DFT results

crystal  symmetry  method  result
CoRuGaGe  F-43m  r²SCAN  unscreened Drude plasma frequency ħω_p 4.79 eV; lowest bulk plasmon energy 20.36 eV; solar absorptivity of the opaque material 44 %; light transmittance τv of a 10 nm layer 25 %; ⟨ε2^inter⟩ (800–2500 nm) 27
SrRh2GeSi  P4/nmm  r²SCAN  unscreened Drude plasma frequency ħω_p 3.79 eV; minimum principal-axis bare plasma energy ħω_p,min 1.88 eV; lowest bulk plasmon energy 14.77 eV; localised surface plasmon Q factor (−ε1/ε2) for 633 nm light 0.71; solar absorptivity of the opaque material 38 %; light transmittance τv of a 10 nm layer 39 %
La3CuAl3Ge2  P-62m  r²SCAN  unscreened Drude plasma frequency ħω_p 2.74 eV; minimum principal-axis bare plasma energy ħω_p,min 2.35 eV; lowest bulk plasmon energy 13.56 eV; solar absorptivity of the opaque material 43 %; light transmittance τv of a 10 nm layer 17 %; width of the hyperbolic frequency range 0.00 eV
Sc4RhIr3  I4/mmm  r²SCAN  unscreened Drude plasma frequency ħω_p 3.46 eV; minimum principal-axis bare plasma energy ħω_p,min 3.41 eV; lowest bulk plasmon energy 11.48 eV; localised surface plasmon Q factor (−ε1/ε2) for 633 nm light 0.78; solar absorptivity of the opaque material 38 %; light transmittance τv of a 10 nm layer 43 %